Computed values

We ran r2SCAN+rVV10 on the band of the umbrella of CH3 bonded to C (mixed with the bend of CH bonded to two C and O; 5 modes per cell) at the reacting site after the step O-SiMe3* + [AlMe2(OiPr)]2 → O-Al2Me3(OiPr)2* + SiMe4 (earlier: SiMe3(NMe2) binds at O-H and loses NMe2 as HNMe2) on hydroxylated α-cristobalite SiO2(101) (single silanols, 4.9 OH/nm²) (supercell cross-section 1.6 nm²) (remark: the product may have lower forms) and found that its contribution of the assigned motion to the band is 71 %.
When the band of the twist of CH2 bonded to C and Ir (mixed with the bend of CH bonded to two C, Ir and Pt; one mode per cell) at the reacting site after the step Pt(MeCp)Me3 → C9H15Pt* + H* (Pt(MeCp)Me3 dissociates at a C-H bond of the ring's methyl) on Ir(111) with no preadsorbed species (supercell cross-section 1.0 nm²) is calculated with r2SCAN+rVV10 (remark: the product may have lower forms), the contribution of the assigned motion to the band is 29 %.